DFT results

* a 3-atom Zn cluster on bare tetragonal W2N(001), of the β-Mo2N type, lowest heaped or upright form: GGA-PBEsol (remark: the surface is metastable, as it has a lower form) minimum Zn–Zn distance within the cluster 2.48 Å, shortest bond length to surface N 2.14 Å, total Bader charge of the cluster -0.06 e, total Hirshfeld spin moment of the cluster 0.0 Bohr magnetons, E_adh, frozen free-cluster reference (positive = bound) 3.59 eV
* Zn_5 on TiN(111):O, with O in all sites of the next N layer, lowest-energy non-flat-lying structure: r2SCAN+rVV10 (remark: an idealized termination) minimum Zn–Zn distance within the cluster 2.39 Å, shortest bond length to surface O 1.91 Å, total Bader charge of the cluster 2.69 e, total Hirshfeld spin moment of the cluster 0.0 Bohr magnetons, E_adh, frozen free-cluster reference (positive = bound) 3.95 eV